Calculations on thermal ALD of RuAl on Al/Ru-terminated RuAl(110) from RuCp2, then AlH3(N(CH3)3) (doses: 10 Pa for 2 s then 100 Pa for 10 s, with 5 s purges) with a mean-field microkinetic model on RPBE//rev-vdW-DF2 (worse than guessing on published processes) (remark: this model missed its lab check; the model has no sink for the precursor's carbon, so any that stays limits growth; the cycles deposit an excess of the co-reactant's metal, with solid Al4C3 favoured; the co-reactant alone keeps depositing its own metal) yield a net Al growth per cycle (200 °C) of 300000 atoms/nm² and a net Ru growth per cycle (200 °C) of 0.00 atoms/nm².
With a mean-field microkinetic model on RPBE//rev-vdW-DF2 (worse than guessing on published processes), we obtain for thermal ALD of Ni2Al3 on Al-terminated Ni2Al3(10-11) from Ni(acac)2, then Al(CH3)3, then H2 (doses: 10 Pa for 2 s then 100 Pa for 10 s then 100 Pa for 10 s, with 5 s purges, acac: acetylacetonate) (remark: this model missed its lab check; the precursor already loosens a ligand as it lands; the model has no sink for the precursor's carbon, so any that stays limits growth; saturation is unsure, as dense layers rebuild the surface; no growth of Ni2Al3, with solid C favoured; that may be false, as this functional puts deposition too far uphill; the co-reactant alone keeps depositing its own metal; not yet steady) a net Al growth per cycle (300 °C) of 0.068 atoms/nm² and a net Ni growth per cycle (300 °C) of 0.00 atoms/nm².